Calculated properties

Q: What does LAK ΔSCF on r²SCAN geometries give for a Ga atom (neighbours O at 1.88, 1.88, 1.98 and 1.99 Å; H at 1.80 Å; nearest metal In at 2.99 Å; 1.8 Å from the defect) at an O vacancy holding one H (charge +1; as H on metal; the missing O was bonded to 1 In, 1 Ga and 1 Zn; nearest metals Ga at 2.0 Å, In at 2.1 Å, Zn at 2.7 Å, In at 3.1 Å and Ga at 3.4 Å) in a-InGaZnO₄ (cooling rate 270 K/ps) (remark: not checked against measurements; a learned potential made the glass; without the cell's charged background, about 0.2 eV higher per unit of positive charge)?
A: The Ga 2p core-level shift (CLS) from the mean Ga binding energy in the pristine film is 0.04 eV.